Computed values

A (110) slab of Cu₄HfY [P4/mmm] (film thickness 9.4 Å) was studied in HSE12s, where its density of states within about 0.2 eV of the Fermi level equals 0.542 states/eV per atom.